B3LYP-D4/C-PCM run on intermediate in the aqueous cleavage of the Si-N bond of SiCl(OH)2-NHSiH3 (a cluster model of nitride with leftover Cl) by HF with H3O⁺, 3 further explicit waters, etchant at 1 mol/L, its parts already together, associative path; at this point: adduct finished: Si(central)–N(leaving) bond length = 1.931 Å, length of the new Si-F bond = 1.625 Å, angle subtended at the central atom by the added group and the leaving group = 89 deg
B3LYP-D4/C-PCM run on the intermediate in the aqueous cleavage of the Si-N bond of Si(OH)2F-NHSiH3 (a cluster model of silicon nitride) by HF with H3O⁺, 3 further explicit waters, etchant at 1 mol/L, its parts already together, associative path; at this point: adduct finished: Si(central)–N(leaving) bond length = 1.959 Å
B3LYP-D4/C-PCM run on second transition state in the aqueous cleavage of the Si-N bond of Si(NH2)2(OH)-N(SiH3)2 (a cluster model of silicon nitride) by HF with H3O⁺, 3 further explicit waters, etchant at 1 mol/L, its parts already together, associative path; at this point: 2 H transfers finished: Si(central)–N(leaving) bond length = 1.756 Å, imaginary-mode frequency νi (magnitude) = 169 cm⁻¹
B3LYP-D4/C-PCM run on the first intermediate in the aqueous cleavage of the Si-N bond of SiH3-NHSiH3 (a cluster model of hydrogen-rich nitride or polysilazane) by F⁻, 3 further explicit waters, etchant at 1 mol/L, associative path; at this point: adduct finished: Si(central)–N(leaving) bond length = 1.765 Å, length of the new Si-F bond = 2.026 Å, angle subtended at the central atom by the added group and the leaving group = 83 deg
B3LYP-D4/C-PCM run on Si(NH₂)₂(OH)–NHSiH₃ in an aqueous environment, before any attack on the bond shown by the dash finished: Si(central)–N(leaving) bond length = 1.723 Å
B3LYP-D4/C-PCM run on second reaction intermediate for cleavage of the Si–N bond in Si(NH₂)₃-NHSiH₃ (silicon nitride cluster model) by OH⁻ in aqueous solution, 3 further explicit waters, etchant at 1 mol/L, associative path; at this point: adduct finished: Si(central)–N(leaving) bond length = 2.163 Å, length of the new Si-O bond = 1.743 Å, angle subtended at the central atom by the added group and the leaving group = 179 deg
B3LYP-D4/C-PCM run on the second transition state in the aqueous cleavage of the Si-N bond of Si(OSi(OH)3)(OH)2-NHSiH3 (a cluster model of nitride with silica on it) by water (helped by H3PO4), 3 further explicit waters, etchant at 1 mol/L, associative path; at this point: Si-N breaks and H transfer finished: Si(central)–N(leaving) bond length = 2.442 Å, imaginary-mode frequency νi (magnitude) = 214 cm⁻¹
B3LYP-D4/C-PCM run on first intermediate of Si-N bond cleavage by H₃PO₄ in the silicon nitride cluster model Si(NH₂)(OH)₂-NH₂ in water, 3 further explicit waters, etchant at 1 mol/L, associative path; at this point: adduct finished: Si(central)–N(leaving) bond length = 1.966 Å
B3LYP-D4/C-PCM run on intermediate in the aqueous cleavage of the Si-N bond of Si(OH)-NH at a corner of the cage Si4(NH)6, whose other corners bear H (a cluster model of silicon nitride) by acid hydrolysis with H3O⁺, 3 further explicit waters, etchant at 1 mol/L, associative path; at this point: adduct finished: Si(central)–N(leaving) bond length = 2.050 Å
B3LYP-D4/C-PCM run on first TS on the Si-N cleavage pathway for OH⁻ attack on the silicon nitride model cluster Si(NH₂)₂F-NHSiH₃ (solvent: water), 4 further explicit waters, etchant at 1 mol/L, associative path; at this point: Si-O forms finished: Si(central)–N(leaving) bond length = 1.711 Å, imaginary-mode frequency νi (magnitude) = 101 cm⁻¹, length of the forming Si–O bond = 2.870 Å, entering group–reaction centre–leaving group angle = 82 deg
B3LYP-D4/C-PCM run on first intermediate in the aqueous cleavage of the Si-N bond of Si(NH2)3-N(SiH3)2 (a cluster model of silicon nitride) by HF with acetic acid, 3 further explicit waters, etchant at 1 mol/L, its parts already together, associative path; at this point: adduct finished: Si(central)–N(leaving) bond length = 1.761 Å, length of the new Si-F bond = 1.728 Å, angle subtended at the central atom by the added group and the leaving group = 92 deg
B3LYP-D4/C-PCM run on the first transition state in the aqueous cleavage of the Si-N bond of Si(NH2)3-NHSiH3 (a cluster model of silicon nitride) by acid hydrolysis with H3O⁺, 3 further explicit waters, etchant at 1 mol/L, associative path; at this point: Si-O forms finished: Si(central)–N(leaving) bond length = 1.703 Å, imaginary-mode frequency νi (magnitude) = 105 cm⁻¹, length of the forming Si–O bond = 2.444 Å, entering group–reaction centre–leaving group angle = 84 deg
B3LYP-D4/C-PCM run on first transition state in the aqueous cleavage of the Si-N bond of Si(OH)2-NH in the ring Si(OH)2NH(SiH2NH)2 (a cluster model of silicon nitride) by F⁻, 3 further explicit waters, etchant at 1 mol/L, associative path; at this point: Si-F forms finished: Si(central)–N(leaving) bond length = 1.754 Å, imaginary-mode frequency νi (magnitude) = 66 cm⁻¹, length of the forming Si–F bond = 2.100 Å, entering group–reaction centre–leaving group angle = 80 deg
B3LYP-D4/C-PCM run on second intermediate in the aqueous cleavage of the Si-N bond of Si(NH2)3-NHCH3 (a cluster model of SiCN) by F⁻, 3 further explicit waters, etchant at 1 mol/L, associative path; at this point: adduct finished: Si(central)–N(leaving) bond length = 2.014 Å, length of the new Si-F bond = 1.735 Å, angle subtended at the central atom by the added group and the leaving group = 179 deg
B3LYP-D4/C-PCM run on fifth transition state in the aqueous cleavage of the Si-N bond of Si(NH2)2F-NHSiH3 (a cluster model of silicon nitride) by F⁻, 3 further explicit waters, etchant at 1 mol/L, associative path; at this point: Si-N breaks finished: Si(central)–N(leaving) bond length = 2.475 Å, imaginary-mode frequency νi (magnitude) = 107 cm⁻¹
B3LYP-D4/C-PCM run on third transition state in the aqueous cleavage of the Si-N bond of Si(NHSiH3)2F-NHSiH3 (a cluster model of silicon nitride) by water (helped by ethylenediamine), 3 further explicit waters, etchant at 1 mol/L, associative path; at this point: H transfer finished: Si(central)–N(leaving) bond length = 1.842 Å, imaginary-mode frequency νi (magnitude) = 894 cm⁻¹